DFT results

Within r²SCAN+SOC, BaMgSb<sub>2</sub>Sr in Cmc2<sub>1</sub> (remark: The undoped crystal's own electrons and holes change the coefficient by 10 μV/K or more up to 10¹⁸ per cm³ at 900 K, and the second set's often at heavier doping and lower temperature too. Those values hang on the gap, and on giving electrons and holes the same relaxation time. r2SCAN usually makes a gap too narrow. HSE06 gives these bands a gap of 0.86 eV) is found to have a undoped Seebeck coefficient (b, 600 K) of -70 μV/K.
Hole transport in Heusler Ag<sub>2</sub>InLi was studied in HSE06+SOC, where its highest power factor over relaxation time (600 K) equals 0.043 ×10¹⁰ W/(m K² s) and its highest power factor over relaxation time (900 K) equals 0.10 ×10¹⁰ W/(m K² s).
a C2/m Ni<sub>3</sub>Sn<sub>4</sub>(001)/P4/nmm PbClF(001) stack was studied in r²SCAN+rVV10 with HSE06 band edges (remark: this method failed a lab check: a barrier's change between two metals on one substrate), where its electron barrier equals 1.31 eV.
Mn<sub>9</sub>Nb<sub>2</sub>Zr in R-3m was studied in DFT-r2SCAN, where its energy above hull equals 60 meV/atom.
Within r²SCAN+U, Bi<sub>4</sub>CoFe<sub>3</sub>O<sub>12</sub> in P1 is found to have a net moment of 0.1 μB per atom.
Ta on Lu's site in M-type LuTaO4 in C2/c was studied in r²SCAN with HSE06 band edges, where its transition level below conduction band (0/-1) equals 0.53 eV.
Within r²SCAN with HSE06 band edges, a Cl-for-O substitution (ClO) in In<sub>6</sub>O<sub>12</sub>W in R-3 (Wyckoff position 18f (0.02, 0.18, 0.88), at the chemical potential limit most favorable to the defect) (remark: further charges may be stable) is found to have a formation energy with Fermi level in mid gap of 0.42 eV.
Sb on Ge's site in HfGeO4 in I41/a (in the growth that favours it most) was studied in r²SCAN with HSE06 band edges (remark: further charges may be stable), where its formation energy with Fermi level at valence band top (charge +1) equals -2.11 eV, its formation energy with Fermi level at valence band top (charge 0) equals 2.15 eV and its formation energy with Fermi level at valence band top (charge -1) equals 6.31 eV.
IrRhTi<sub>4</sub> in P4/mmm was studied in DFT-r2SCAN, where its electrons outside the atoms per formula unit equals 0.40.
Within r²SCAN+SOC, CuMnPd<sub>6</sub> in P4/mmm is found to have an orbital moments (spins along c, Mn) of 0.014 μB and an orbital moments (spins along a, Mn) of 0.015 μB.
The 193Ir Mössbauer spectrum of Sc5Rh4Ir in P4/mmm was studied in DFT-r2SCAN, where its quadrupole splitting (Ir) equals -0.23 mm/s, its field gradient Vzz (Ir) equals -1.52 ×10²¹ V/m² and its field gradient's asymmetry (Ir) equals 0.00.
IrPdSi<sub>2</sub> in Pmc2<sub>1</sub> was studied in DFT-r2SCAN, where its field gradient Vzz (Ir) equals 13.7 ×10²¹ V/m², its field gradient's asymmetry (Ir) equals 0.14, its quadrupole coupling size (Ir) equals 271 MHz and its highest NQR line (Ir) equals 136 MHz.
HgO<sub>4</sub>Os in C2/c was studied in r²SCAN+rVV10, where its quadrupole coupling size (Os) equals 115 MHz and its highest NQR line (Os) equals 62.9 MHz.
TbBiCl6 in C2 was studied in DFT-HSE06 (remark: 4f levels left out), where its calculated band gap with spin-orbit coupling equals 3.90 eV and its calculated least direct gap with spin-orbit coupling equals 3.96 eV.
A Nb-for-Zr substitution (NbZr) in F<sub>6</sub>SnZr in P2/c was studied in r²SCAN+rVV10 with HSE06 band edges, where its emission width at 300 K (hole capture at charge 0) equals 0.71 eV.
N vacancy in amorphous Si2N2O was studied in DFT-HSE06 (remark: this method failed its lab check in oxides; a learned potential made the glass), where its standard deviation over sites of the transition level above valence band (+1/0) equals 0.47 eV.
Within DFT-r2SCAN, Hf<sub>2</sub>NiPt<sub>9</sub> in P4/mmm is found to have a quadrupole coupling size (Ni) of 5.88 MHz and a highest NQR line (Ni) of 3.19 MHz.
Within DD-RSH-CAM, interstitial Al in zinc-blende AlAs in F-43m is found to have a transition level above valence band (+3/+1) of 0.99 eV and a transition level below conduction band (+3/+1) of 1.26 eV.
Within r²SCAN+rVV10, 1L-SnS<sub>2</sub> contacted by Pt(110) (remark: the sheet didn't stay whole) is found to have a change of vacuum level on adding the sheet of -0.244 eV.
AuPd<sub>5</sub>Te in P4/mmm was studied in DFT-r2SCAN, where its field gradient Vzz (Au) equals 0.98 ×10²¹ V/m², its field gradient's asymmetry (Au) equals 0.00, its quadrupole coupling size (Au) equals 12.9 MHz and its highest NQR line (Au) equals 6.46 MHz.
Within r²SCAN+SOC, As<sub>2</sub>CrMn in Pmma is found to have a magnetic anisotropy constant of 0.10 MJ/m³, a magnetic anisotropy energy of 0.023 meV per magnetic atom, a magnetic anisotropy field of 0.23 T, a magnetic hardness parameter of 0.31 and a bound on the energy product of 168 kJ/m³.
Gold-197 Mössbauer spectra of AuCsSe<sub>2</sub> in P4/mbm was studied in r²SCAN+rVV10, where its quadrupole splitting (Au) equals 2.23 mm/s, its field gradient Vzz (Au) equals 20.2 ×10²¹ V/m² and its field gradient's asymmetry (Au) equals 0.49.
SnV4O12 in C2 was studied in DFT-r2SCAN, where its rms displacement at 298 K (O, a) equals 0.138 Å, its rms displacement at 298 K (O, b) equals 0.150 Å and its rms displacement at 298 K (O, c) equals 0.132 Å.
Within DFT-r2SCAN, CoMnN<sub>2</sub> in R3m is found to have a Curie temperature of 589 K, a mean field temperature of 960 K, a Curie Weiss temperature of -1460 K and a magnon bandwidth of 349 meV.
Within r²SCAN+SOC, NiPdPtRh in I-4m2 is found to have a magnetic anisotropy constant of 2.04 MJ/m³, a magnetic anisotropy energy of 0.35 meV per magnetic atom, a magnetic anisotropy field of 8.6 T, a magnetic hardness parameter of 2.67 and a bound on the energy product of 72 kJ/m³.
Ir<sub>2</sub>O<sub>12</sub>Sm<sub>5</sub> in C2/m was studied in DFT-HSE06 (remark: 4f moments left out), where its sizes of the largest moments within atomic spheres (Ir) equals 0.82 μB and its sizes of the largest moments within atomic spheres (O) equals 0.14 μB.
Within r²SCAN+rVV10, Ag2HgSnTe3S in Cm is found to have a rms displacement at 298 K (Ag, a) of 0.206 Å, a rms displacement at 298 K (Ag, b) of 0.206 Å, a rms displacement at 298 K (Ag, c) of 0.214 Å, a rms displacement at 298 K (Hg, a) of 0.203 Å, a rms displacement at 298 K (Hg, b) of 0.179 Å and a rms displacement at 298 K (Hg, c) of 0.180 Å.
Ba<sub>10</sub>Bi<sub>3</sub>Sb<sub>3</sub> in P-62m was studied in r²SCAN+rVV10, where its energy above hull equals 0.0 meV/atom, its cohesive energy equals 3.60 eV/atom, its density equals 5.67 g/cm³ and its formation energy with spin-orbit coupling equals -1.202 eV/atom.
Within r²SCAN+SOC, Fe<sub>4</sub>Pt<sub>5</sub>W in P4/mmm is found to have a magnetic anisotropy constant of 8.39 MJ/m³ and a magnetic anisotropy energy of 1.9 meV per magnetic atom.
Within HSE06+SOC, hole transport in AgCuIn<sub>2</sub>Se<sub>4</sub> in I-42m is found to have a Seebeck coefficient at 900 K (doping 1e+18 per cm³) of 18 μV/K, a Seebeck coefficient at 900 K (doping 1e+19 per cm³) of 462 μV/K, a Seebeck coefficient at 900 K (doping 1e+20 per cm³) of 295 μV/K and a Seebeck coefficient at 900 K (doping 1e+21 per cm³) of 139 μV/K.
A Cr-for-Mg substitution (CrMg) in melt-quenched amorphous aluminum-magnesium-oxygen (28.6 at.% Al, 14.3 at.% Mg and 57.1 at.% O) (site-to-site average) was studied in DFT-HSE06 (remark: this method failed its lab check; a learned potential made the glass), where its transition level above valence band (+2/+1) equals 0.95 eV, its transition level below conduction band (+2/+1) equals 4.23 eV, its transition level above valence band (+1/0) equals 2.82 eV, its transition level below conduction band (+1/0) equals 2.36 eV, its transition level above valence band (+3/+1) equals 0.53 eV and its transition level below conduction band (+3/+1) equals 4.65 eV.
InY<sub>4</sub> in C2/m was studied in DFT-r2SCAN, where its field gradient Vzz (In) equals 2.72 ×10²¹ V/m², its field gradient's asymmetry (In) equals 0.73, its quadrupole coupling size (In) equals 50.7 MHz and its highest NQR line (In) equals 8.07 MHz.